Simulation summary

According to r2SCAN+rVV10, Fm-3m Rh2P(100) on Pnma TiB(001) has an ideal work of separation of 5.33 J/m², a shortest distance across the interface of 2.13 angstrom and a contact potential difference of 1.07 eV.

According to r2SCAN+rVV10, I4/mmm ZrAl3(001) on P63mc BeO(10-10) (remark: this method failed a lab check: work of separation) has an ideal work of separation of 0.788 J/m².

According to r2SCAN+rVV10, HoMg(110) [Pm3̄m] on top of TaN(100) [Fm3̄m] has an ideal work of separation of 2.77 J/m², a shortest distance across the interface of 2.20 angstrom and a contact potential difference of 0.849 eV.

At the r2SCAN+rVV10 level, I41/amd YSi2(001) on Pm-3m TaIr3(100), fit 2 shows an ideal work of separation of 5.02 J/m², a shortest distance across the interface of 2.27 angstrom and a contact potential difference of -0.496 eV.

At the r2SCAN+rVV10 level, P-3m1 Nd2O2Se(0001) on Cmcm Ta3N5(001) shows an ideal work of separation of 1.70 J/m², a shortest distance across the interface of 2.02 angstrom and an interface dipole potential of -0.109 eV.

At the r2SCAN+rVV10 level, TiN(100) [Fm3̄m] on top of SrTiN₂(001) [P4/nmm] (remark: this method failed a lab check: work of separation) shows an ideal work of separation of 0.746 J/m².

According to r2SCAN+rVV10, ZrO₂(101) [P4₂/nmc] on top of CaMg₂As₂(0001) [P3̄m1] has an ideal work of separation of 1.18 J/m², a shortest distance across the interface of 1.96 angstrom and an interface dipole potential of 0.401 eV.

At the r2SCAN+rVV10 level, Mg(0001) [P6₃/mmc] on top of Be₂C(111) [Fm3̄m] (remark: this method failed a lab check: work of separation) shows an ideal work of separation of 1.09 J/m².

According to r2SCAN+rVV10, Pd(100) [Fm3̄m] on top of GdInO₃(101̄0) [P6₃cm] (remark: this method failed a lab check: work of separation) has an ideal work of separation of 1.62 J/m².

According to r2SCAN+rVV10, Rb₂HgO₂(001) [I4/mmm] on top of BaSnO₃(100) [Pm3̄m] has an ideal work of separation of 1.82 J/m², a shortest distance across the interface of 2.17 angstrom and an interface dipole potential of -4.01 eV.

At the r2SCAN+rVV10 level, Pb₂ZrTiO₆(110) [I4mm] [perovskite (100)] on top of InGaO₃(112̄0) [P6₃/mmc] shows an ideal work of separation of 2.28 J/m², a shortest distance across the interface of 1.91 angstrom and an interface dipole potential of -0.0590 eV.

According to r2SCAN+rVV10, ZrS(001) [P4/nmm] on top of Co₂Si(100) [Pnma] has an ideal work of separation of 3.67 J/m², a shortest distance across the interface of 2.23 angstrom and a contact potential difference of -0.826 eV.

According to r2SCAN+rVV10, BN(111)A [F4̄3m] on top of Ga₂O₃(0001) [R3̄c], lattice match 2 has an ideal work of separation of 3.43 J/m², a shortest distance across the interface of 1.65 angstrom and an interface dipole potential of 0.972 eV.

According to r2SCAN+rVV10, YSi₂(112̄0) [P6/mmm] on top of Rh(111) [Fm3̄m] has an ideal work of separation of 4.05 J/m², a shortest distance across the interface of 2.29 angstrom and a contact potential difference of -1.39 eV.

At the r2SCAN+rVV10 level, Pnma CoB(110) on Fm-3m TaN(100), fit 2 shows an ideal work of separation of 3.62 J/m², a shortest distance across the interface of 1.55 angstrom and a contact potential difference of 2.12 eV.

According to r2SCAN+rVV10, Hf₂N₂S(0001) [P3̄m1] on top of NaInSe₂(011̄2) [R3̄m] has an ideal work of separation of 0.314 J/m², a shortest distance across the interface of 2.54 angstrom and an interface dipole potential of 0.343 eV.

According to r2SCAN+rVV10, Li(100) [Im3̄m] on top of ScSb(100) [Fm3̄m] has an ideal work of separation of 1.28 J/m², a shortest distance across the interface of 2.75 angstrom and a contact potential difference of -1.24 eV.

According to r2SCAN+rVV10, Cr₂AlC(0001) [P6₃/mmc] on top of Sr₂Si(001) [Pnma] (remark: this method failed a lab check: work of separation) has an ideal work of separation of 2.16 J/m².

According to r2SCAN+rVV10, NdGa₂(0001) [P6/mmm] on top of SrSiO₃(101̄) [C2/c] (remark: this method failed a lab check: work of separation) has an ideal work of separation of 0.944 J/m².

According to r2SCAN+rVV10, Cu(001) on HfO2(101) (tetragonal zirconia structure) (remark: this method failed a lab check: a work of adhesion's change between two substrates) has an ideal work of separation of 1.08 J/m², a W_adh (upper limit 2 × metal surface energy) of 1.08 J/m² and a Young's contact angle of 118 °.

According to r2SCAN+rVV10, Pb₂ZrTiO₆(100) [I4mm] [perovskite (110)] on top of La₂O₃(110) [Ia3̄] has an ideal work of separation of 1.93 J/m², a shortest distance across the interface of 2.05 angstrom and an interface dipole potential of 1.96 eV.

According to r2SCAN+rVV10, TiAlN₂(001) [P4/mmm] [rock salt (100)] on top of VN(100) [Fm3̄m] has an ideal work of separation of 3.62 J/m², a shortest distance across the interface of 2.02 angstrom and a contact potential difference of -2.17 eV.

At the r2SCAN+rVV10 level, Al(110) [Fm3̄m] on top of GeSe(100) [Pnma], lattice match 2 (remark: this method failed a lab check: work of separation) shows an ideal work of separation of 0.782 J/m².

According to r2SCAN+rVV10, Ir(001) on Sr-ended SrZrO3(101) (orthorhombic perovskite structure) (remark: this method failed a lab check: a work of adhesion's change between two substrates) has an ideal work of separation of 1.48 J/m², a W_adh (upper limit 2 × metal surface energy) of 1.48 J/m² and a Young's contact angle of 126 °.

At the r2SCAN+rVV10 level, Pm-3n V3Ge(110) on P63/mmc Os(0001) shows an ideal work of separation of 5.50 J/m², a shortest distance across the interface of 2.27 angstrom and a contact potential difference of -1.67 eV.

At the r2SCAN+rVV10 level, Sb(0001) [R3̄m] on top of TiC(100) [Fm3̄m] shows an ideal work of separation of 0.593 J/m², a shortest distance across the interface of 2.30 angstrom and a contact potential difference of -0.436 eV.

At the r2SCAN+rVV10 level, BeS(110) [F4̄3m] on top of LiZnN(110) [F4̄3m], lattice match 2 shows an ideal work of separation of 1.24 J/m², a shortest distance across the interface of 1.57 angstrom and an interface dipole potential of 2.24 eV.

According to r2SCAN+rVV10, Al₂O₃(100) [C2/m] on top of HfSe₃(001) [P2₁/m] has an ideal work of separation of 0.348 J/m², a shortest distance across the interface of 3.24 angstrom and an interface dipole potential of 0.237 eV.

At the r2SCAN+rVV10 level, La₂SiO₅(010) [P2₁/c] on top of Zn₂V₂O₇(021) [C2/m] shows an ideal work of separation of 1.09 J/m², a shortest distance across the interface of 1.88 angstrom and an interface dipole potential of -0.982 eV.

At the r2SCAN+rVV10 level, Fm-3m Al(110) on P63mc GaN(11-20), fit 2 (remark: this method failed a lab check: work of separation) shows an ideal work of separation of 2.01 J/m².

At the r2SCAN+rVV10 level, NbTe₂(201̄) [C2/m] on top of Ta(110) [Im3̄m] shows an ideal work of separation of 1.92 J/m², a shortest distance across the interface of 2.73 angstrom and a contact potential difference of 0.0437 eV.

At the r2SCAN+rVV10 level, YNi₂(110) [Fd3̄m] on top of ScAlO₃(100) [Pnma] (remark: this method failed a lab check: work of separation) shows an ideal work of separation of 2.29 J/m².